Crystal  Symmetry  Method  Remark  ΔE_mix vs. P-42m SnGe2Si5 and P-42m SnC2Si5 [meV per atom]
SnGeCSi5  P222  r²SCAN  doubtful: the cell and its end members may not have kept one structure  62.24